formula & method & remark & reaction energy at infinite separation of the adsorbed species [eV] \\
\hline
fragmentation of adsorbed SiH3SiHSiH3 into SiH3SiH and SiH3 adspecies on Si-terminated CoSi2(111) & r²SCAN+rVV10//rev-vdW-DF2 & not checked against measurements; a bond is so stretched that an adsorbate may be little more than its pieces & -0.19 \\